Simulation summary

* rhombohedral CrAl$_2$Mo$_2$C$_5$ [R3m]: r²SCAN net magnetic moment μ 0.13 μ_B/atom
* trigonal MgCd$_4$Zn$_3$S$_8$ [P3m1], uniaxial strain ∥ [0001]: -0.8%: GGA-PBEsol directional harmonic mean hole mass ⟨1/m$_h$*⟩⁻¹ 0.463 m₀, E$_{strain}$ 0.431 meV/atom, applied uniaxial stress (σ > 0 for tension) -0.679 GPa
* tetragonal MnAuAg [I4mm]: GGA-PBEsol formation enthalpy 0.05 eV atom⁻¹
* tetragonal Ti$_2$Ta$_2$AgCu$_5$ [P4mm]: BLYP net magnetic moment μ 0.00 μ_B/atom
* Fe3Co [Immm], +3% biaxial strain in the (010) plane: GGA-PBEsol density of electronic states g(E) within roughly 0.2 eV on either side of the Fermi level 0.507 states/eV per atom, Fermi-surface average of v$_F$ 4.498 10⁵ m/s, spin polarization P close to the Fermi level -19.17 %, largest atomic spin magnetic moment 2.682 Bohr magnetons, E$_{strain}$ 22.50 meV/atom, mean biaxial stress (tension positive) 10.21 GPa
* Mn5Pt4Au [P4/mmm]: HLE17 (remark: not the ground state) density of electronic states g(E) within roughly 0.2 eV on either side of the Fermi level 0.419 states/eV per atom, largest atomic spin magnetic moment 4.290 Bohr magnetons
* orthorhombic Ni$_2$N [Pbcn]: OFR2 density of electronic states g(E) within roughly 0.4 eV on either side of the Fermi level 0.891 states/eV per atom
* hexagonal ZnSe [P6$_3$/mmc]: GGA-PBEsol ρ 5.390 g/cc, mean nearest-neighbour distance 2.410 Å, a-axis lattice constant 4.174 Å, c 5.896 Å, mean Se-site bond distance (CN = 3) 2.410 Å; vs experiment: ZnSe (sphalerite, F-43m): density = 5.264 g/cm³
* trigonal Lu$_9$Al$_3$O$_2$ [P$\bar{3}$m1]: WC density of electronic states g(E) within roughly 0.4 eV on either side of the Fermi level 0.695 states/eV per atom
* rhombohedral Hf$_2$MnCo$_3$ [R$\bar{3}$m]: GGA-PBEsol a-axis lattice constant 4.878 Å, c 11.51 Å, ρ 12.37 g/cc, mean nearest-neighbour distance 2.509 Å, shortest Hf–neighbor distance in the first coordination shell 2.767 Å, longest Hf–neighbour distance in the first coordination sphere 2.965 Å
* L12 TiCo$_3$ [Pm$\bar{3}$m], +2.4% strain along the [111] axis, no transverse cell relaxation: SOGGA11 calculated band-gap energy 0.00 eV
* monoclinic SnHgSe$_2$ [Cm]: WC (remark: doubtful: it includes the strain energy of another functional's geometry) formation enthalpy -0.18 eV atom⁻¹
* tetragonal NbSe$_2$ [I4$_1$/a]: MACE-MPA-0 (machine-learned potential) (remark: doubtful; without LO-TO splitting) highest optical phonon frequency at Γ 230 cm⁻¹
* tetragonal Tl$_2$FeSnTe$_4$ [I$\bar{4}$2m]: SOGGA largest atomic spin magnetic moment 3.218 Bohr magnetons
* orthorhombic MnFe$_{11}$Pt$_2$Pd$_2$ [Amm2]: GGA-PBEsol net magnetic moment μ 2.10 μ_B/atom
* La3Si2 [P4/mbm]: GGA-PBEsol lowest optical phonon frequency at Γ (imaginary shown as negative) 23.08 cm⁻¹
* monoclinic HfNbCoGe$_2$ [C2/m], ε$_{biax}$ = +2% in the (001) plane, all other strains zero: r²SCAN (remark: doubtful) E$_{strain}$ 15.28 meV/atom
* tetragonal Fe$_2$ZrSn$_2$ [I4/mmm]: LDA (remark: doubtful: it includes the strain energy of another functional's geometry) formation enthalpy 0.08 eV atom⁻¹
* PdNiAu6 [I4/mmm]: PET-OMat-S (machine-learned potential) volume 16.7 Å^3/atom
* CuGa2SbS2 [I-4m2]: MVS (remark: doubtful: the gap is so narrow that the bands may be inverted) CBM effective mass 0.11 m₀
* rhombohedral Pb$_4$CdS$_3$Se$_2$ [R3m], (11$\bar{2}$0) biaxial strain, ε = -0.75%: HSE06 calculated band-gap energy 0.96 eV
* orthorhombic CS$_2$ [Cmce], P = 4 GPa: QSGW calculated band-gap energy 4.53 eV
* cubic Re$_3$Ge [Pm$\bar{3}$n]: r²SCAN volume 14.7 Å^3/atom
* HfTaNb2S8 [C2/m]: r²SCAN+D3(BJ) shortest S–neighbor distance in the first coordination shell 2.422 Å, longest S–neighbour distance in the first coordination sphere 2.548 Å